Computed values

Compound; Symmetry; Case; Method; Remark; Result
HfPd4Zn; F-43m; -; HSE06; doubtful: it includes the strain energy of another functional's geometry; ΔHf -0.5 eV/atom
Ca2CrO4; I4/mmm; without spin polarization; PBEsol; -; "lattice parameter a 3.611 angstrom; unit-cell edge length c 12.12 angstrom; theoretical density 4.123 g cm⁻³; average nearest-neighbor distance ⟨dNN⟩ 1.987 angstrom"
ordered In0.625Ga0.375P0.5As0.5; Cm; +0.5% equibiaxial strain in (010); HSE06; -; "calculated direct gap Eg,dir 0.968 eV; E_strain 0.921 meV per atom; direction-averaged in-plane stress σip (positive for tension) 0.856 GPa"
Sn3Si5C8; P3m1; at 0.5 GPa; SOGGA; -; average DOS within approximately ±0.4 eV of the Fermi level 0.186 states/eV per atom
SrNi2P2; I4/mmm; -; PBEsol; -; lowest zone-center optical phonon frequency (negative if imaginary) 91.05 cm^-1
C4H6N4O3S2; P-1; at 2 GPa; HSE06+D3; -; "distance from hydrogen to the furthest atom in its first coordination sphere 1.092 angstrom; relative volume change -9.616 %"
HfTi2Pd4Sb4; Ama2; -; HSE06; -; cell volume per atom 21 Å^3/atom
Co3CuAg4; P3m1; -; HISS; -; calculated energy gap 0.0 eV
TaNbCo4Mo2; P-4m2; -; PET-OMat-S (machine-learned potential); -; bulk modulus B0 195 GPa
Ir6ZnAl5; Cmmm; -; PET-MAD-S 1.6 (machine-learned potential); without LO-TO splitting; highest Γ-point phonon frequency 432 cm^-1
NaInGa4Se8; P-42m; -; PBEsol; -; "elastic tensor component C33 30.15 GPa; elastic tensor component C44 1.76 GPa; Hill-averaged Poisson ratio 0.369; hole effective mass (harmonic mean over directions) 1.000 m₀"
Al5PtNi2; I4/mmm; -; RPA@PBEsol; doubtful: it includes the strain energy of another functional's geometry; ΔHf -0.5 eV/atom
Tl2CdSiS4; I-42m; keeping the Tl2CdGeS4 lattice; PBEsol; -; CBM effective mass 0.39 m₀
Gd2HgPtAl8Ge4; C2/m; -; HSEsol; -; total magnetic moment per atom 0.9 μB/atom
CoPd2IrGe8; C2; at 9 GPa; r2SCAN; -; "distance from iridium to the furthest atom in its first coordination sphere 2.709 angstrom; relative volume change -5.629 %"
MgAl2Te4; I422; 4 GPa; PBEsol; -; average DOS within approximately ±0.2 eV of the Fermi level 0.089 states/eV per atom